Simulation summary

α-cristobalite SiO2(101) surface with 4.9 single silanol groups per nm², V atom (in Cl2HOV; bonded to O and 2 Cl, and to 2 O of the surface) of the adsorbed product of the step O-VCl3* + H2O + H2O → O-VCl2(OH)* + HCl + H2O (earlier: VCl4 binds at O-H and loses Cl as HCl), coverage 0.61 per nm² | HSE06 ΔSCF on r2SCAN+rVV10 geometries (remark: its lab check passed, but had no case like this; its calibration, in a metal, may not carry over; the product may have lower forms; less sure, as electrons probably drifted into a level that the hole pulls down; about the mean of a spin-split line; less sure for a transition metal in a compound) | V 2p3/2 binding energy (referenced to the vacuum level of the adsorbate-free surface, calibrated to one measured line): 522.74 eV